A top Sn atom (originally bonded to 6 F) carrying 4 H (the surface has 4 F fewer) on SnF4(001) (1.65 nm² cell) was studied in r²SCAN+rVV10 (remark: a state may be metastable), where its Bader charge of the Sn atom equals 1.90 e, its total Bader charge of the ligands equals -1.23 e, its outward displacement of the Sn atom equals -0.05 Å, its length of the Sn atom's shortest bond to the surface equals 2.11 Å and its number of the Sn atom's remaining bonds to the surface equals 2.

Within r²SCAN+rVV10, a top Sn atom (originally bonded to 5 O and 1 F) carrying 1 THF on fluorinated rutile SnO<sub>2</sub>(110) slab with 9.3 surface F per nm² (periodic surface cell, 1.29 nm² in area) (remark: a state may be metastable; sensitive to the slab's thickness) is found to have a Bader charge of the Sn atom of 2.59 e, a total Bader charge of the ligands of 0.14 e, an outward displacement of the Sn atom of 0.09 Å, a length of the Sn atom's shortest bond to the surface of 2.02 Å and a number of the Sn atom's remaining bonds to the surface of 5.